Computed values

Task: estimate the DD-PBE0 on HSE06 geometries result for carbon substituting for aluminum (C(Al)) in alpha-Al2O3 (charge +2, spin 1/2, about C1 symmetry).
Answer: integrated spin density summed over all Al sites -0.02 electrons, integrated spin density summed over all C sites 0.00 electrons and integrated spin density summed over all O sites 1.02 electrons

Q: What does PBEsol on HSE06 geometries give for a nitrogen antisite on the aluminum site (N(Al)) in 2H-AlN (charge +3, spin 1/2, about Cs symmetry)?
A: The integrated spin density summed over all Al sites is 0.03 electrons and the integrated spin density summed over all N sites is 0.97 electrons.